Calculations on InBAl4P2Sb4 in Pmm2 (1 + 1 superlattice) with r²SCAN yield a mean distance from B to its 4 nearest neighbours of 2.326 Å.